a-InGaZnO₄ at a low density of 5.24 g/cm³, Ga atom (bonded to 4 O at 1.77 to 1.93 Å), defect-free, quenched sample 1
functional: LAK on r2SCAN geometries
remark: such values missed their lab check; a learned potential made the glass; the sign means little, as η is near 1
⁷¹Ga quadrupole coupling constant (C_Q): 22.3 MHz

otherwise clean Si(001)-2x1 strained in plane by −1.5%, reaction BH2* → BH* + H* (decomposition of an adsorbed fragment; the group's H moves to a surface Si atom that is three or more bonds from its site, and its B atom bonds to a surface Si atom that is two bonds from its site) at the two atoms of one dimer (Si-BH2 and Si-H), 2.29 nm² cell
functional: rev-vdW-DF2//r2SCAN+rVV10
remark: not checked against measurements; a state with two lone dangling bonds may have a lower, spin-polarized form; the initial surface has a lower form; the surface rearranged as it relaxed
energy of the products relative to the reactants: -0.55 eV

clean aluminum (111) surface, reaction Hf(NMe2)4 → Hf(NMe2)3* + NMe2* (dissociative adsorption), 1.10 nm² cell
functional: r2SCAN+rVV10
ZPE(adsorbed state before reaction) − ZPE(separated reactants): 0.03 eV
zero-point vibrational energy (ZPVE) correction to the reaction energy of the product relative to the separated reactants: 0.00 eV

Ti at the coincidence interface of Ru(0001) with Ti-terminated TiN(111), one solute atom per 1.01 nm², matched at 16:13 surface cells, rotated by 13.9°, TiN strained by 0.3% and 0.3%
functional: DFT-r2SCAN
remark: not checked against measurements; an idealized interface, with no sites tried inside the TiN; the conductor would break within itself first
free-surface segregation energy in ruthenium, solute on the Ru fracture surface, referenced to a bulk substitutional site (negative if bound): -0.60 eV

polar orthorhombic (Pca21) Hf0.5Zr0.5O2 with Ca on 3.12% of the cation sites, compensating vacancies on 1.56% of the O sites and uncompensated vacancies on 3.12% of the O sites, stress-free, one quasi-random Zr16Hf15CaO61 cell
functional: r2SCAN+rVV10
average Bader charge of Ca: 1.58 e
average Bader charge of Hf: 2.70 e
average Bader charge of Zr: 2.56 e
average Bader charge of O: -1.36 e

Al(N(CH₃)₂)2(Cp)* → Al(N(CH₃)₂)(Cp)* + N(CH₃)₂* on the Al/Ni-terminated NiAl(110) surface
functional: RPBE//rev-vdW-DF2
remark: this method puts whole depositions too far uphill
reaction energy relative to isolated adsorbed species, without coadsorbate interactions: -0.02 eV

wurtzite gallium nitride, La atom occupying a Ga lattice site (La_Ga), neutral, 1e20 defects/cm³
functional: HSE06 (partly with r2SCAN force constants) + T-matrix and Boltzmann transport
remark: the same calculation in r2SCAN missed its lab check; from a small supercell, whose images affect the defect strongly
average inverse phonon lifetime due to defects at 1 THz: 0.39 ns⁻¹
average inverse phonon lifetime due to defects at 1.5 THz: 3.1 ns⁻¹
average inverse phonon lifetime due to defects at 2 THz: 27 ns⁻¹
average inverse phonon lifetime due to defects at 3 THz: 190 ns⁻¹
average inverse phonon lifetime due to defects at 4 THz: 61 ns⁻¹
average inverse phonon lifetime due to defects at 6 THz: 50 ns⁻¹

interstitial N at the Σ5 (210)[001] symmetric tilt grain boundary in L12 Al3Sc, one solute atom per 1.12 nm²
functional: DFT-r2SCAN
remark: not checked against measurements
ΔW_sep per solute atom (Rice-Wang), as-cleaved solute site, negative for embrittlement: -0.10 eV
change in ideal work of separation per area, solute remaining where cleavage leaves it: -0.01 J m⁻²
ΔEFS, interstitial solute from bulk Al₃Sc to the cleaved surface, solute not relocated after cleavage (negative if bound): -0.85 eV

gaseous tris(diethylamido)aluminium (Al(NEt2)3), C atom (bonded to 2 H, N and C; one of 6 alike), isolated molecule
functional: r2SCAN+rVV10
smallest bond length d(C–H): 1.09 angstrom
longest C-H bond distance: 1.10 angstrom
carbon–nitrogen bond length: 1.46 angstrom
bonded C–C distance: 1.53 angstrom

In-Ga-Zn oxide (amorphous, 1:3:2 metal atomic ratio), Ga atom (with a share of the trapped electrons; neighbours O at 1.85, 1.89 and 1.95 Å; nearest metal Ga at 2.54 Å; 2.38 Å from the defect) at interstitial H (charge -1; as a hydroxyl; nearest metals Ga at 2.4 Å, In at 2.7 Å, In at 2.8 Å, Ga at 3.1 Å and Zn at 3.4 Å)
functional: DFT-r2SCAN
remark: a learned potential made the glass; metals trap two of the electrons, and in HSE06 such forms are almost never as stable as charge +1
Δns in the atomic sphere relative to the same atom without the defect: 0.07

h-BN-like GaN with 33.3% Sc substitution on the cation sublattice, layers constrained to be planar, clamped to the wurtzite phase's (0001) plane at -2% biaxial strain, one quasi-random Ga32Sc16N48 cell
functional: r2SCAN+rVV10
remark: not checked against measurements
ΔE vs. wurtzite film: 447.9 meV per formula unit

gas-phase ion-pair formation e⁻ + Zn(NEt2) → Zn⁺ + NEt2⁻ + e⁻
functional: PBE0-D3(BJ)//ωB97X-D3(BJ)
remark: not checked against measurements
thermochemical threshold at 0 K: 9.14 eV